| Formula | Case | Functional | Remark | Result |
|---|---|---|---|---|
| amorphous HfO2 with 6.7×10¹⁴ OH/cm² | reaction [C6H4N3]* + Hf(NMe2)4 → NMe2* + [C6H4N3]Hf(NMe2)3* (Hf(NMe2)4 = tetrakis(dimethylamido)hafnium) at a full inhibitor layer of benzotriazole (bound by benzotriazole + OH* → C6H4N3* + H2O; 4.2 per nm²), less one molecule per cell,, A = 1.19 nm², P = 10 Pa | transition-state theory on ωB97M-V//r2SCAN+rVV10 | not checked against measurements; from a constrained structure, not a true saddle; in the adsorbed product the ligand only bridges to the surface; one patch of a glass that a learned potential made; the product can fall back, so it assumes a further step that takes 1 s; the top is only an upper limit; the top may be a constrained point on the way into the layer; the top of the way in, as none of the reaction's own was located; with estimated vibrations | log10 of the net rate per site in s⁻¹ at 150 °C, ignoring competing reactions -7.9; log10 of the net rate per site in s⁻¹ at 250 °C, ignoring competing reactions -9.7; log10 of the net rate per site in s⁻¹ at 350 °C, ignoring competing reactions -11.5 |
| bare TiN(100) surface | reaction Mo(CO)6 → Mo(CO)5* + CO* at a full inhibitor layer of butyltrihydroxysilane (bound by Si(nBu)(OH)3 → SiC4H11O3* + ½ H2; 5.6 per nm²), A = 1.78 nm², P = 10 Pa | transition-state theory on r2SCAN+rVV10 | not checked against measurements; a structure isn't fully relaxed; a surface atom is drawn up, over an unknown barrier; from a constrained structure, not a true saddle; its electronic state is in doubt; the final products' energy is unknown; with estimated vibrations | log10 of the net rate per site in s⁻¹ at 150 °C, ignoring competing reactions -113.5; log10 of the net rate per site in s⁻¹ at 250 °C, ignoring competing reactions -92.2; log10 of the net rate per site in s⁻¹ at 350 °C, ignoring competing reactions -77.7 |
| amorphous Ta2O5 with 4.7×10¹⁴ OH/cm² | reaction O-H* + Ru(PhEt)(Et-chd) → O-Ru(PhEt)(Et-chd·H)* (Ru(PhEt)(Et-chd) = (1-ethyl-1,4-cyclohexadiene)(ethylbenzene)ruthenium), A = 1.27 nm², P = 10 Pa | transition-state theory on optB88-vdW//r2SCAN+rVV10 | r2SCAN+rVV10 missed its lab check on sticking probabilities; a lower path may exist; a structure isn't fully relaxed; one patch of a glass that a learned potential made; the path runs on past a lower product; the product can fall back, so it assumes a further step that takes 1 s; the slab has a lower form | log10 of the net rate per site in s⁻¹ at 150 °C, ignoring competing reactions -7.4; log10 of the net rate per site in s⁻¹ at 250 °C, ignoring competing reactions -6.5; log10 of the net rate per site in s⁻¹ at 350 °C, ignoring competing reactions -7.7; log10 of the net rate per site in s⁻¹ at 450 °C, ignoring competing reactions -8.9 |
| clean (111) facet of Rh | reaction [C4H9S]* + Ru(EtCp)2 → EtCp* + [C4H9S]Ru(EtCp) (Ru(EtCp)2 = bis(ethylcyclopentadienyl)ruthenium) at a full inhibitor layer of butanethiol (bound by BuSH → C4H9S* + ½ H2; 7.0 per nm²), A = 0.99 nm², P = 10 Pa | transition-state theory on rev-vdW-DF2//r2SCAN+rVV10 | not checked against measurements; a structure isn't fully relaxed; a surface atom is drawn up, over an unknown barrier; an inhibitor lifts off the surface, over an unknown barrier; from a constrained structure, not a true saddle; its electronic state is in doubt; r2SCAN+rVV10's magnetism here may be an artefact; the final products' energy is unknown; with estimated vibrations | log10 of the net rate per site in s⁻¹ at 150 °C, ignoring competing reactions -54.5; log10 of the net rate per site in s⁻¹ at 250 °C, ignoring competing reactions -44.4; log10 of the net rate per site in s⁻¹ at 350 °C, ignoring competing reactions -37.4 |
| clean (111) facet of Cu | reaction [C4H9S]* + HfCp(OMe)3 → OMe* + [C4H9S]Hf(C5H5)(OMe)2 (HfCp(OMe)3 = (cyclopentadienyl)trimethoxohafnium) at a full inhibitor layer of butanethiol (bound by BuSH → C4H9S* + ½ H2; 6.1 per nm²), A = 1.48 nm², P = 10 Pa | transition-state theory on r2SCAN+rVV10 | not checked against measurements; a surface atom is drawn up, over an unknown barrier; an inhibitor lifts off the surface, over an unknown barrier; from a constrained structure, not a true saddle; the final products' energy is unknown; with estimated vibrations | log10 of the net rate per site in s⁻¹ at 150 °C, ignoring competing reactions -47.4; log10 of the net rate per site in s⁻¹ at 250 °C, ignoring competing reactions -39.1; log10 of the net rate per site in s⁻¹ at 350 °C, ignoring competing reactions -33.5 |
| clean (110) facet of W | reaction HfCp(NMe2)3 → Hf(C5H5)(NMe2)2* + NMe2* (HfCp(NMe2)3 = (cyclopentadienyl)tris(dimethylamido)hafnium) at a full inhibitor layer of butanethiol (bound by BuSH → C4H9S* + ½ H2; 6.1 per nm²), less one molecule per cell,, A = 1.48 nm², P = 10 Pa | transition-state theory on r2SCAN+rVV10 | not checked against measurements; from a constrained structure, not a true saddle; the final products' energy is unknown; the reference layer relaxed to a lower form; with estimated vibrations | log10 of the net rate per site in s⁻¹ at 150 °C, ignoring competing reactions -70.6; log10 of the net rate per site in s⁻¹ at 250 °C, ignoring competing reactions -58.5; log10 of the net rate per site in s⁻¹ at 350 °C, ignoring competing reactions -50.2 |
| bare Ru(0001) | reaction CoCp2 → Co(C5H5)* + C5H5* (CoCp2 = bis(cyclopentadienyl)cobalt) at a full inhibitor layer of butanethiol (bound by BuSH → C4H9S* + ½ H2; 5.7 per nm²), less one molecule per cell,, 1.57 nm² cell, gas at 10 Pa | transition-state theory on rev-vdW-DF2//r2SCAN+rVV10 | not checked against measurements; an upper limit; from a constrained structure, not a true saddle; the final products' energy is unknown; the true top may be higher; with estimated vibrations | log10 of the net rate per site in s⁻¹ at 150 °C, ignoring competing reactions -17.3; log10 of the net rate per site in s⁻¹ at 250 °C, ignoring competing reactions -14.2; log10 of the net rate per site in s⁻¹ at 350 °C, ignoring competing reactions -12.1 |
| hydroxylated m-ZrO2(-111) with 4.5 nm⁻² bridging OH, after O-H* + MoO2Br2 → O-MoO2Br* + HBr | reaction MoO2Br* + H2 → (MoO2Br·H2)* (with its H-H bond parted), A = 1.33 nm², P = 10 Pa | transition-state theory on HSE06-D3(BJ)//r2SCAN+rVV10 | not checked against measurements; a structure isn't fully relaxed; its electronic state is in doubt; the product can fall back, so it assumes a further step that takes 1 s; with estimated vibrations | log10 of the net rate per site in s⁻¹ at 150 °C, ignoring competing reactions -15.7; log10 of the net rate per site in s⁻¹ at 250 °C, ignoring competing reactions -12.2; log10 of the net rate per site in s⁻¹ at 350 °C, ignoring competing reactions -9.9; log10 of the net rate per site in s⁻¹ at 450 °C, ignoring competing reactions -8.9 |
| clean (110) facet of Mo | reaction MoCl5 → MoCl5* (between the inhibitors) at a full inhibitor layer of hexanethiol (bound by HexSH → C6H13S* + ½ H2; 5.9 per nm²), less one molecule per cell,, A = 1.54 nm², P = 10 Pa | transition-state theory on r2SCAN+rVV10 | not checked against measurements; from a constrained structure, not a true saddle; the adsorbed precursor is ionized, so this holds only at about one per cell; the inhibitors move aside, over an unknown barrier; the reference layer relaxed to a lower form; the top may be a constrained point on the way into the layer; with estimated vibrations | log10 of the net rate per site in s⁻¹ at 250 °C, ignoring competing reactions 4.1; log10 of the net rate per site in s⁻¹ at 400 °C, ignoring competing reactions 4.1; log10 of the net rate per site in s⁻¹ at 550 °C, ignoring competing reactions 4.0 |
| amorphous SiO2 with 4.1 F per nm² | reaction MoOCl4 → MoOCl3* + Cl*, 1.45 nm² cell, gas at 10 Pa | transition-state theory on optB88-vdW//r2SCAN+rVV10 | r2SCAN+rVV10 missed its lab check on sticking probabilities; one patch of a glass that a learned potential made; the slab has a lower form; with estimated vibrations | log10 of the net rate per site in s⁻¹ at 150 °C, ignoring competing reactions -24.4; log10 of the net rate per site in s⁻¹ at 250 °C, ignoring competing reactions -19.9; log10 of the net rate per site in s⁻¹ at 350 °C, ignoring competing reactions -16.9; log10 of the net rate per site in s⁻¹ at 450 °C, ignoring competing reactions -14.6 |
| amorphous Si3N4 with 4.3 NH2 and 4.3 NH per nm² | reaction N-H* + Hf(NMe2)4 → N-Hf(NMe2)3* + HNMe2 (Hf(NMe2)4 = tetrakis(dimethylamido)hafnium) at a full inhibitor layer of pinacolborane (bound by HBpin + H* → BC6H12O2* + H2; 1.7 per nm²), 1.16 nm² cell, gas at 10 Pa | transition-state theory on optB88-vdW//r2SCAN+rVV10 | not checked against measurements; its edge-sharing tetrahedra may be unusually reactive; one patch of a glass that a learned potential made; the slab has a lower form; with estimated vibrations | log10 of the net rate per site in s⁻¹ at 150 °C, ignoring competing reactions -13.3; log10 of the net rate per site in s⁻¹ at 250 °C, ignoring competing reactions -12.4; log10 of the net rate per site in s⁻¹ at 350 °C, ignoring competing reactions -11.7 |
| 4H-SiC(0001) with 1 ML of OH (one atop each surface Si) | reaction O-H* + RuCp2 → O-Ru(C5H5)* + CpH (RuCp2 = bis(cyclopentadienyl)ruthenium), A = 0.98 nm², P = 10 Pa | transition-state theory on HSE06-D3(BJ)//r2SCAN+rVV10 | r2SCAN+rVV10 missed its lab check on sticking probabilities; a lower path may exist; on the hexagonally stacked one of this polytype's two terraces | log10 of the net rate per site in s⁻¹ at 150 °C, ignoring competing reactions -30.0; log10 of the net rate per site in s⁻¹ at 250 °C, ignoring competing reactions -24.3; log10 of the net rate per site in s⁻¹ at 350 °C, ignoring competing reactions -20.3; log10 of the net rate per site in s⁻¹ at 450 °C, ignoring competing reactions -17.5 |